DFT results

compound; symmetry; case; method; remark; result
hexagonal CrIr2; P-62m; -; PBEsol+DMFT; -; "maximum PM-phase persistent d-shell moment 0.334 μB; max. instantaneous d moment 2.043 μB; ratio of the quasiparticle effective mass to the band mass 1.184"
(111)-oriented cubic Rb2RuI6 surface; Fm-3m; 19.1 Å film; PBEsol+DMFT; -; "maximum PM-phase persistent d-shell moment 1.834 μB; max. instantaneous d moment 2.195 μB"
Pb3O4; Pbam; V substituting for Pb (site 1 of 2), 1 in 12; PBEsol+DMFT; -; "maximum PM-phase persistent d-shell moment 0.096 μB; max. instantaneous d moment 1.489 μB"
(001)-oriented tetragonal Mo4AlS8 surface; I-4m2; 4.8 Å film; PBEsol+DMFT; -; "maximum PM-phase persistent d-shell moment 0.205 μB; max. instantaneous d moment 1.690 μB; ratio of the quasiparticle effective mass to the band mass 1.240"
FeRhS4; P21/c; -; PBEsol+DMFT; doubtful: differences from other cells or methods may come from unequal k-meshes, smearings or other settings; "maximum PM-phase persistent d-shell moment 0.290 μB; max. instantaneous d moment 1.555 μB; ratio of the quasiparticle effective mass to the band mass 1.179"
full-Heusler Co2FeAl; -; Zn-for-Co substitution, 1 in 16; PBEsol+DMFT; -; "maximum PM-phase persistent d-shell moment 2.544 μB; max. instantaneous d moment 2.758 μB"
monoclinic Ba2V3O9; P21; K-for-Ba substitution (10-fold site), 1 in 4; PBEsol+DMFT; -; "maximum PM-phase persistent d-shell moment 0.998 μB; max. instantaneous d moment 1.642 μB"
FeRh4Si2; R-3m; (0001) surface, 13.3 Å film; PBEsol+DMFT; -; "maximum PM-phase persistent d-shell moment 2.842 μB; max. instantaneous d moment 2.999 μB"
tetragonal nickel aluminate; I41/amd; Ag-for-Al substitution, 1 in 8; PBEsol+DMFT; -; "maximum PM-phase persistent d-shell moment 1.894 μB; max. instantaneous d moment 1.927 μB"
rhombohedral VMo2CrO6; R3; neutral vanadium vacancy, 40-atom cell; PBEsol+DMFT; doubtful: the cell, or its vacuum, may be too small for this result; "maximum PM-phase persistent d-shell moment 2.515 μB; max. instantaneous d moment 2.784 μB"
NiNbO4; C2/m; (001) surface, 12.2 Å film; PBEsol+DMFT; -; "maximum PM-phase persistent d-shell moment 1.335 μB; max. instantaneous d moment 1.592 μB"
NiTeO2; R-3m; neutral Te-on-Ni antisite, 32-atom cell; PBEsol+DMFT; -; "maximum PM-phase persistent d-shell moment 1.871 μB; max. instantaneous d moment 1.909 μB"
orthorhombic CaCuPtO4; Imma; -; PBEsol+DMFT; -; "maximum PM-phase persistent d-shell moment 0.907 μB; max. instantaneous d moment 0.964 μB"
tetragonal Ba2Nb5O9; P4/mmm; -; PBEsol+DMFT; -; "maximum PM-phase persistent d-shell moment 0.156 μB; max. instantaneous d moment 1.550 μB"
tetragonal La2MnPt9; P4/mmm; neutral Pt vacancy (site 3 of 4), 24-atom cell; PBEsol+DMFT; -; "maximum PM-phase persistent d-shell moment 4.002 μB; max. instantaneous d moment 4.092 μB"
TaFeRhZn; F-43m; (110) surface, 6.4 Å film; PBEsol+DMFT; -; "maximum PM-phase persistent d-shell moment 1.313 μB; max. instantaneous d moment 2.124 μB; ratio of the quasiparticle effective mass to the band mass 1.963"
FeAlGe; I4mm; -; PBEsol+DMFT; -; "maximum PM-phase persistent d-shell moment 0.723 μB; max. instantaneous d moment 1.766 μB"
orthorhombic Cu2NiO3; Pmmn; -; PBEsol+DMFT; not the ground state; "maximum PM-phase persistent d-shell moment 1.870 μB; max. instantaneous d moment 1.903 μB"
PVS4; P-1; -; PBEsol+DMFT; -; "maximum PM-phase persistent d-shell moment 0.982 μB; max. instantaneous d moment 1.986 μB"
tetragonal MgMnAu2; P4/mmm; Zn-for-Mn substitution, 1 in 8; PBEsol+DMFT; -; "maximum PM-phase persistent d-shell moment 3.773 μB; max. instantaneous d moment 3.862 μB"
2H-ScCuO2; -; Mo-for-Sc substitution, 1 in 8; PBEsol+DMFT; -; "maximum PM-phase persistent d-shell moment 2.701 μB; max. instantaneous d moment 2.886 μB"
rhombohedral ZrNb5N6; R32; neutral Nb vacancy (site 2 of 2), 48-atom cell; PBEsol+DMFT; -; "maximum PM-phase persistent d-shell moment 0.088 μB; max. instantaneous d moment 1.574 μB"
(001)-oriented monoclinic SrMnZrN3 surface; P21/m; 14.6 Å film; PBEsol+DMFT; -; "maximum PM-phase persistent d-shell moment 1.885 μB; max. instantaneous d moment 2.567 μB"
orthorhombic MoCoP; Pnma; -; PBEsol+DMFT; -; "maximum PM-phase persistent d-shell moment 0.108 μB; max. instantaneous d moment 1.753 μB; ratio of the quasiparticle effective mass to the band mass 1.236"